Computed values

Mg4VO5 (C2/m) (temperature: 300) was studied in Boltzmann equation in r2SCAN (remark: without scattering by spins), where its average κ_L at room temperature (BTE, r2SCAN) equals 27.11 W m⁻¹ K⁻¹, its minimum over directions of the r2SCAN lattice thermal conductivity (LTC) at room temperature equals 20.93 W m⁻¹ K⁻¹ and its maximum-to-minimum directional phonon thermal conductivity ratio at room temperature from the r²SCAN functional equals 1.52.
Bi4GeTe7 (P-3m1) was studied in r2SCAN+rVV10, where its B_0 equals 32 GPa.
Within r2SCAN+U+rVV10, α-copper metavanadate is found to have an atomic volume of 11 A^3/atom.
Within r2SCAN, the (10-12) surface of Nb2Ni3Ga (P63/mmc) is found to have a WF of 4.0 eV.
Within r2SCAN, the (0001) surface plane of Cs2Hf(BO3)2 (R-3m) is found to have an E_vac − E_VBM of 3.0 eV.
Within r2SCAN+rVV10, ordered TeBr0.5Cl0.5 (C2/m) is found to have an atomic volume of 32 A^3/atom.
AgAl3As2Se2 (P-4m2) was studied in HSE06, where its formation enthalpy equals -0.7 eV per atom.
Sc4V2O9 (P-3c1) was studied in r2SCAN+U with the gap of HSE06, with independent particles, where its film extinction coefficient at 193 nm equals 0.25 and its film refractive index at 193 nm equals 2.62.
Tl2P2S6 (Immm) (temperature: 600, carriers: holes, doping: 19) was studied in r2SCAN, where its AMSET p-type PF_best/PF_worst at 600 K and the optimal doping for the best axis equals 11.4, its dimensionless figure of merit at 600 K, optimized over hole concentration, for an assumed phonon thermal conductivity equals 0.17, its hole deformation potential equals 1.2 eV and its clamped-ion permittivity ε_∞ used for AMSET transport calculations equals 5.8.
Within r2SCAN+rVV10, Bi3Te2S (P-3m1) is found to have a modulus of rigidity (G) of 19 GPa and a tensile modulus of 47 GPa.
strontium yttrium niobate (Sr2YNbO6) (P2_1/c) was studied in r2SCAN+rVV10, where its formation enthalpy equals -3.4 eV per atom.
Within r2SCAN+rVV10, the (100) surface plane of Tl3VSe4 (I-43m) is found to have a surface formation energy of 0.3 J m⁻².